TM run on In₃Ga₄P₆As (No. 44), substitutional sulfur on the phosphorus site (S_P) (site 3 of 6), substitution level 1/12 (remark: doubtful: it includes the strain energy of another functional's geometry) finished: energy of substitution = 0.39 eV
r2SCAN run on Sc₂Ir₆B (scandium iridium boride) (No. 225), (111) facet, 9.2 Å thick layer finished: surface energy = 2.59 J/m^2